{"compound": "B3AlP2Sb2", "space_group": "No. 156", "method": "hybrid DFT (HSE06)", "remark": "without LO-TO splitting", "highest optical phonon frequency at Γ [cm^-1]": 784}
{"compound": "ScInZnSe3", "space_group": "No. 63", "system": "+2% isotropic strain within the (010) plane", "method": "DFT-PBEsol", "remark": "without LO-TO splitting", "highest optical phonon frequency at Γ [cm^-1]": 251}